Calculated properties

When an O atom (bonded to 1 In, 2 Ga and 1 Zn; 3.77 Å from the defect) at an O vacancy holding two H (charge 0; as two H on metals; the missing O was bonded to 3 Ga; nearest metals Ga at 1.6 Å, Ga at 2.1 Å, Ga at 2.8 Å, Ga at 2.9 Å and Zn at 3.3 Å) in amorphous InGaZnO4 (cooled at 3 K/ps) is calculated with DFT-r2SCAN (remark: not checked against measurements; a learned potential made the glass; includes a lasting rearrangement of the glass; with the core hole its sign may differ), the ΔE_B(O 1s, initial state) with respect to the pristine-film O average is 0.27 eV and the defect-induced initial-state shift in the O 1s binding energy of the same atom is -0.13 eV.
We ran ωB97M-V without VV10//ωB97X-D3(BJ) on gaseous IrBr2 (name: iridium dibromide) and found that its μ is 0.00 D.
We ran LAK on BaPtCd2 in Cmcm (r2SCAN-relaxed structure, a < c < b) and found that its Sharvin conductance per unit area through the (001) plane is 0.372 ×10¹⁵ S/m², its Sharvin conductance per unit area through the (100) plane is 0.449 ×10¹⁵ S/m², its Sharvin conductance per unit area through the (010) plane is 0.267 ×10¹⁵ S/m², its Sharvin conductance per unit area through the (110) plane is 0.434 ×10¹⁵ S/m², its Sharvin conductance per unit area through the (101) plane is 0.439 ×10¹⁵ S/m² and its Sharvin conductance per unit area through the (011) plane is 0.356 ×10¹⁵ S/m².
We ran PBEsol ΔSCF on r²SCAN geometries on interstitial F in monoclinic HfO2 in P21/c (charge -1, atom: O with 3 Hf at 2.06 to 2.11 Å, 1 F at 2.25 Å and 2 O at 2.47 to 2.64 Å, 2.2 Å from the defect) (remark: such values missed their lab check) and found that its oxygen 1s core-electron binding energy minus its value at the same site in the defect-free lattice is -0.56 eV and its O 1s XPS chemical shift vs. the mean of all oxygen sites in the defect-free crystal is -0.80 eV.
We ran DFT-HSE06 on t-phase ZrO2 (space group P42/nmc) with 3.12 cation% Gd and 3.12 cation% Nb (σ = 0, single SQS configuration, Zr30GdNbO64) (remark: the same calculation in r2SCAN+rVV10 missed its lab check) and found that its one third of the trace of the static dielectric tensor at fixed strain is 52.6, its smallest principal static relative permittivity, strain-clamped is 19.1, its intermediate principal value of the clamped static dielectric tensor is 66.7 and its ε_max^S (static, largest principal value) is 71.9.
We ran RPBE//rev-vdW-DF2 on layer of Cl adatoms on the (110) surface of IrAl with mixed Al-Ir termination (surface cell area 1.02 nm²) (remark: not checked against measurements) and found that its mean energy of formation per adsorbate from Cl2(g) at 1.0 per nm² is -1.48 eV, its mean energy of formation per adsorbate from Cl2(g) at 2.9 per nm² is -1.53 eV, its mean energy of formation per adsorbate from Cl2(g) at 4.9 per nm² is -1.53 eV, its mean energy of formation per adsorbate from Cl2(g) at 5.9 per nm² is -1.53 eV, its mean energy of formation per adsorbate from Cl2(g) at 6.8 per nm² is -1.48 eV and its mean energy of formation per adsorbate from Cl2(g) at 7.8 per nm² is -1.44 eV.
We ran transition-state theory on rev-vdW-DF2//r²SCAN+rVV10 on the reaction MoCl5 → MoCl4* + Cl* at a full inhibitor layer of 1,3-diisopropylimidazol-2-ylidene (bound by IiPr → C9H15N2* + ½ H2; 1.3 per nm²), less one molecule per cell, on bare W(110) (1.48 nm² cell, gas at 10 Pa) (remark: not checked against measurements; from a constrained structure, not a true saddle; with estimated vibrations) and found that its log10 of the net turnover frequency in s⁻¹ at 250 °C, neglecting competing reactions is 4.1, its log10 of the net turnover frequency in s⁻¹ at 400 °C, neglecting competing reactions is 4.1 and its log10 of the net turnover frequency in s⁻¹ at 550 °C, neglecting competing reactions is 4.0.
We ran r²SCAN+rVV10 on the Hacac(enol)/clean RuAl(110) adsorption system (molecular adsorbate, areal density 1.00 nm⁻²) and found that its energy cost of deforming the surface to its adsorbed geometry is 0.48 eV, its ΔE_def of the adsorbate is 2.16 eV, its adsorbate-slab interaction energy, excluding deformation energies is -4.51 eV and its nonlocal dispersion contribution to the adsorption energy is -0.68 eV.
We ran LDA + Kubo-Greenwood on PBEsol geometries on oxygen atoms randomly occupying carbon lattice sites in TaC in Fm-3m (concentration 24% on the carbon sublattice, 12.0 per 100 sites overall, frozen ions, orientationally averaged) (remark: not checked against measurements) and found that its residual (zero-temperature) resistivity is 80.7 μΩ cm and its specific residual resistivity of the defects ρ_0/c is 6.7 μΩ cm per % of sites.
When *O3 → *O2 + *O on Rh(111) predosed with oxygen to 9.9 atoms nm⁻² (surface cell area 1.01 nm²) is calculated with harmonic transition-state theory on rev-vdW-DF2 (remark: this method missed its lab check on clean surfaces' barriers; the layer rearranges into a higher form than its reference, and a lower one may exist; it may split as it lands; the saddle has no imaginary mode on a rigid slab; the search may have missed a lower arrangement of the layer), the log10(k_f/s⁻¹) at 200 °C is 10.6, the log10(k_f/s⁻¹) at 300 °C is 11.0 and the log10(k_f/s⁻¹) at 400 °C is 11.2.
We ran TASK on r²SCAN+rVV10 geometries on a ferroelectric Pca2_1 Hf0.5Zr0.5O2(001) film sandwiched between Mo(110) electrodes under short-circuit conditions (8 cation monolayers of ordered alloy, misfit taken up by straining the bcc Mo, abrupt interfaces, no domain walls, 1/6 ML of O added at the top interface (ML = one per outermost cation), upward polarization referred to cubic fluorite) (remark: not checked against measurements) and found that its change in the top electron barrier on going from the stoichiometric to the off-stoichiometric interface is 0.13 eV.
We ran r²SCAN+rVV10 on tetrakis(dimethylamido)hafnium adsorbed on a full inhibitor layer of bis(dimethylamino)dimethylsilane (bound by SiMe2(NMe2)2 + H* → SiC4H12N* + C2H7N; 1.4 per nm²) on Cu2O(100) model of the Cu native oxide, with 5.6 bridging OH sites per nm² (1.43 nm² supercell) and found that its nearest-neighbour distance from the molecule's N to surface H is 2.07 Å, its precursor Hf height relative to the top of the undisturbed layer (highest heavy atom) is 1.2 Å and its Q_Bader(adsorbate) is 0.01 e.